## SrNaBO3 in #14
r2SCAN meta-GGA results
VB1–VB2 splitting: 0.00 eV

## Nb9O25P in #82
r2SCAN meta-GGA results
VB1–VB2 splitting: 0.00 eV

## Be2MgSrF8 in #12
r2SCAN meta-GGA results
VB1–VB2 splitting: 0.34 eV

## Rb3LaSm2Te6 in C2/m
r2SCAN+rVV10 results
VB1–VB2 splitting: 0.00 eV

## C2H5N2Cl in #36
r2SCAN+rVV10 results
VB1–VB2 splitting: 0.00 eV

## GaCdBr5 in #15
r2SCAN+rVV10 results
VB1–VB2 splitting: 0.00 eV

## TlCs2SbBr6 in #14
r2SCAN+rVV10 results
VB1–VB2 splitting: 0.65 eV

## WPaTlO6 in #74
r2SCAN meta-GGA results
VB1–VB2 splitting: 0.15 eV

## ZrP2S6 in #84
r2SCAN meta-GGA results
VB1–VB2 splitting: 0.00 eV

## KBiP4O12 in P21/c
r2SCAN meta-GGA results
VB1–VB2 splitting: 0.00 eV

## C10H6OS2 in P212121
r2SCAN+rVV10 results
VB1–VB2 splitting: 0.00 eV

## Cd2Nb2O7 in Fd-3m
r2SCAN meta-GGA results
VB1–VB2 splitting: 0.00 eV